Calculations on vanadium(IV) sulfide [No. 186] with rev-vdW-DF2 yield an E_form of -1.03 eV/atom.
Calculations on Sc2InN [No. 166] with SevenNet-0 (machine-learned potential) yield an E_form of -1.25 eV/atom.
With MACE-MPA-0 (machine-learned potential), we obtain for MnCr2B4 [No. 71] an E_form of -0.43 eV/atom.
With LDA, we obtain for VSn2PtTe8 [No. 164] (remark: doubtful: it includes the strain energy of another functional's geometry) an E_form of -0.17 eV/atom.
Calculations on KFeAlH6 [No. 149] with PBEsol yield an E_form of -0.25 eV/atom.
Calculations on ordered In0.5Ga0.5P0.25Sb0.75 [No. 115] with PBEsol yield an E_form of -0.11 eV/atom.
Calculations on Al8Pb [I4/mmm] with LDA yield an E_form of 0.11 eV/atom.
With r²SCAN, we obtain for ZrTiSi [Pnma] an E_form of -0.81 eV/atom.
Calculations on KScSe2 [No. 156] with HSE06 (remark: doubtful: it includes the strain energy of another functional's geometry) yield an E_form of -1.73 eV/atom.
Calculations on ScTi4In5 [P4/mmm] with optB88-vdW (remark: doubtful: it includes the strain energy of another functional's geometry) yield an E_form of -0.16 eV/atom.
Calculations on B4N3As [No. 38] with HSE06 (remark: doubtful: it includes the strain energy of another functional's geometry) yield an E_form of -0.31 eV/atom.
Calculations on W5TiN6 [No. 156] with PBEsol (remark: doubtful: two programs disagree under PBEsol) yield an E_form of -0.41 eV/atom.
With PBEsol, we obtain for InGa6As5P2 [Imm2] an E_form of -0.30 eV/atom.
With LDA, we obtain for Ca4ZnO5 [No. 79] (remark: doubtful: it includes the strain energy of another functional's geometry) an E_form of -3.16 eV/atom.
Calculations on ordered Sr0.5Ca0.5PbTe2 [No. 74] with r²SCAN yield an E_form of -1.22 eV/atom.
With rMS-RPBEl, we obtain for LaIr2SnSi [No. 107] an E_form of -0.79 eV/atom.
Calculations on HfCuCd [No. 189] with PBEsol yield an E_form of -0.08 eV/atom.
With RPA@r²SCAN, we obtain for YScC3N6 [No. 8] an E_form of -0.74 eV/atom.
Calculations on B3Al5As3Bi5 [No. 160] with PBEsol yield an E_form of 0.33 eV/atom.
Calculations on CdTiP2O8 [No. 12] with r²SCAN yield an E_form of -2.56 eV/atom.
With MACE-MPA-0 (machine-learned potential), we obtain for NbCrPt6 [No. 123] an E_form of -0.45 eV/atom.
Calculations on Ir7Ni5 [Pmm2] with SevenNet-l3i5 (machine-learned potential) yield an E_form of 0.05 eV/atom.
With LDA, we obtain for ordered CoIr2Ga0.5Al0.5 [No. 123] an E_form of -0.18 eV/atom.
With PBEsol, we obtain for Sr2AuCuP2 [No. 187] an E_form of -0.89 eV/atom.